1. amorphous phase of Ti$_{30}$Al$_{45}$C$_{25}$, liquid-quenched: DFT (PBEsol) (remark: some light atoms bonded to each other; a learned potential made the glass) density 3.62 g/cm³
2. amorphous Ir65Ti35, melt-quenched: DFT (PBEsol) (remark: a learned potential made the glass) density 15.7 g/cm³
3. CuAl$_2$ (#140), randomly distributed Hf_Al substitutional defects, Al-site fraction 18%, overall site fraction 11.9/100: DFT (PBEsol) density 6.32 g/cm³, volume change from the perfect crystal with as many sites (uncertain by 0.5 points or more) 3.8 %
4. amorphous phase of Ti$_{24}$W$_{36}$N$_{40}$, liquid-quenched: DFT (PBEsol) (remark: its elements have begun to separate, so it may depend on the cell's size; a learned potential made the glass) density 11.4 g/cm³
5. solid Re(C10H8N)(CO)3 (C10H8N has SMILES C1=C[N-]C(=C2C=CC=C2)C=C1), molecular solid, space group: P21/c, formula units per primitive cell: 4: rev-vdW-DF2 density 2.336 g/cm³, lattice constant along the unique axis 8.283 Å, lowest optical phonon wavenumber at Γ 25 cm-1
6. amorphous phase of Ru$_{36}$W$_{24}$C$_{40}$, liquid-quenched: DFT (PBEsol) (remark: some light atoms bonded to each other; not fully relaxed; a learned potential made the glass) density 12.5 g/cm³
7. solid W(C9H14N2)(CO)5 (C9H14N2 has SMILES C=CCN1[C-]=[N+](CC=C)CC1), molecular crystal, space group P21/c, 4 formula units per primitive cell: rev-vdW-DF2 density 2.017 g/cm³, lattice constant along the unique axis 10.638 Å, lowest optical phonon wavenumber at Γ 25 cm-1
8. Al (#225), randomly distributed Ir_Al substitutional defects, 2.9 defects per 100 lattice sites: DFT (PBEsol) density 3.31 g/cm³, volume change from the perfect crystal with as many sites (uncertain by 0.5 points or more) -1.7 %
9. CoSi$_2$ (#225), randomly distributed Ar_Co substitutional defects, Co-site fraction 9%, overall site fraction 2.9/100: DFT (PBEsol) (remark: many defects may have changed form on relaxing) density 4.78 g/cm³, volume change from the perfect crystal with as many sites (uncertain by 0.5 points or more) 5.0 %
10. Mo (#229), randomly distributed Sb_Mo substitutional defects, 12.0 defects per 100 lattice sites: DFT (PBEsol) density 10.4 g/cm³, volume change from the perfect crystal with as many sites (uncertain by 0.5 points or more) 3.6 %
11. amorphous Mo36Si54N10, melt-quenched: DFT (PBEsol) (remark: a learned potential made the glass) density 6.09 g/cm³
12. Rh (#225), randomly distributed Sn_Rh substitutional defects, 5.8 defects per 100 lattice sites: DFT (PBEsol) density 12.5 g/cm³, volume change from the perfect crystal with as many sites (uncertain by 0.5 points or more) 2.5 %
13. solid Ta(C5H7N2)5 (C5H7N2 has SMILES Cc1cc(C)[n-]n1), molecular solid, space group: P21/c, formula units per primitive cell: 4: rev-vdW-DF2 density 1.540 g/cm³, lattice constant along the unique axis 13.543 Å
14. solid Y(thd)3(bipy), molecular solid in P$\bar{1}$, primitive cell of 2 formula units, assumed to pack like the corresponding dysprosium compound: rev-vdW-DF2 density 1.244 g/cm³, lowest optical phonon wavenumber at Γ 28 cm-1
15. solid Li2(C11H26N3)2 (C11H26N3 has SMILES CN(C)CCN(C)CC[N-]C(C)(C)C), molecular crystal, P21/c, Z = 4 (primitive cell), ordered model of the disordered structure: rev-vdW-DF2 density 1.031 g/cm³, lattice constant along the unique axis 9.485 Å
16. O-deficient, Gd-doped monoclinic Hf$_{0.75}$Zr$_{0.25}$O$_2$ (P21/c), 6.25% of cation sites holding Gd and 1.56% of O sites empty for charge neutrality, 0 GPa, Hf$_{23}$Zr$_7$Gd$_2$O$_{63}$ quasirandom supercell, single configuration: r2SCAN+rVV10 density 8.987 g/cm³, effective polar phonon frequency 341 cm-1
17. amorphous phase of Ti$_{45}$Si$_{30}$C$_{25}$, liquid-quenched: DFT (PBEsol) (remark: some light atoms bonded to each other; a learned potential made the glass) density 4.28 g/cm³
18. amorphous Ru36Si24O40, melt-quenched: DFT (PBEsol) (remark: its elements have begun to separate, so it may depend on the cell's size; a learned potential made the glass) density 5.97 g/cm³